a learned potential, on a structure that the potential relaxed and DFT didn't gives BaAlSi (#129) a volume after relaxation with a machine-learning interatomic potential instead of DFT of 25.63 Å³/atom, an E$_{f}$ (MLIP energy and geometry, not DFT-relaxed) of -0.353 eV/atom and a machine-learned force field energy above the hull of competing phases (MLFF-optimised geometry, not optimised by DFT) of 107 meV/atom.
a learned potential, on a structure that the potential relaxed and DFT didn't predicts that NiIrGaGe (#146) has a volume after relaxation with a machine-learning interatomic potential instead of DFT of 13.47 Å³/atom, an E$_{f}$ (MLIP energy and geometry, not DFT-relaxed) of -0.396 eV/atom and a machine-learned force field energy above the hull of competing phases (MLFF-optimised geometry, not optimised by DFT) of 37 meV/atom.
a learned potential, on a structure that the potential relaxed and DFT didn't gives MgBi (#164) a volume after relaxation with a machine-learning interatomic potential instead of DFT of 28.53 Å³/atom, an E$_{f}$ (MLIP energy and geometry, not DFT-relaxed) of -0.217 eV/atom and a machine-learned force field energy above the hull of competing phases (MLFF-optimised geometry, not optimised by DFT) of 48 meV/atom.
a learned potential, on a structure that the potential relaxed and DFT didn't gives Ni3BeSi2 (Cmcm) a volume after relaxation with a machine-learning interatomic potential instead of DFT of 10.20 Å³/atom, an E$_{f}$ (MLIP energy and geometry, not DFT-relaxed) of -0.454 eV/atom and a machine-learned force field energy above the hull of competing phases (MLFF-optimised geometry, not optimised by DFT) of 51 meV/atom.
a learned potential, on a structure that the potential relaxed and DFT didn't gives Y$_{2}$NiBr (#62) a volume after relaxation with a machine-learning interatomic potential instead of DFT of 25.04 Å³/atom, an E$_{f}$ (MLIP energy and geometry, not DFT-relaxed) of -0.896 eV/atom and a machine-learned force field energy above the hull of competing phases (MLFF-optimised geometry, not optimised by DFT) of 70 meV/atom.
a learned potential, on a structure that the potential relaxed and DFT didn't gives MgIn$_{2}$O$_{4}$ (#51) a volume after relaxation with a machine-learning interatomic potential instead of DFT of 12.53 Å³/atom, an E$_{f}$ (MLIP energy and geometry, not DFT-relaxed) of -2.180 eV/atom and a machine-learned force field energy above the hull of competing phases (MLFF-optimised geometry, not optimised by DFT) of 82 meV/atom.
a learned potential, on a structure that the potential relaxed and DFT didn't predicts that CrMoO$_{6}$ (#44) has a volume after relaxation with a machine-learning interatomic potential instead of DFT of 15.31 Å³/atom, an E$_{f}$ (MLIP energy and geometry, not DFT-relaxed) of -1.657 eV/atom and a machine-learned force field energy above the hull of competing phases (MLFF-optimised geometry, not optimised by DFT) of 77 meV/atom.
a learned potential, on a structure that the potential relaxed and DFT didn't gives Ba2Ir3Ga3 (P4/nmm) a volume after relaxation with a machine-learning interatomic potential instead of DFT of 21.43 Å³/atom, an E$_{f}$ (MLIP energy and geometry, not DFT-relaxed) of -0.444 eV/atom and a machine-learned force field energy above the hull of competing phases (MLFF-optimised geometry, not optimised by DFT) of 88 meV/atom.
a learned potential, on a structure that the potential relaxed and DFT didn't gives Ca3Pd13Sb2 (P4/mmm) a volume after relaxation with a machine-learning interatomic potential instead of DFT of 17.35 Å³/atom, an E$_{f}$ (MLIP energy and geometry, not DFT-relaxed) of -0.543 eV/atom and a machine-learned force field energy above the hull of competing phases (MLFF-optimised geometry, not optimised by DFT) of 34 meV/atom.
a learned potential, on a structure that the potential relaxed and DFT didn't predicts that Ca$_{2}$AgSi$_{2}$ (#63) has a volume after relaxation with a machine-learning interatomic potential instead of DFT of 22.61 Å³/atom, an E$_{f}$ (MLIP energy and geometry, not DFT-relaxed) of -0.407 eV/atom and a machine-learned force field energy above the hull of competing phases (MLFF-optimised geometry, not optimised by DFT) of 37 meV/atom.
a learned potential, on a structure that the potential relaxed and DFT didn't predicts that Lu$_{2}$HgS$_{4}$ (#2) has a volume after relaxation with a machine-learning interatomic potential instead of DFT of 24.64 Å³/atom, an E$_{f}$ (MLIP energy and geometry, not DFT-relaxed) of -1.733 eV/atom and a machine-learned force field energy above the hull of competing phases (MLFF-optimised geometry, not optimised by DFT) of 39 meV/atom.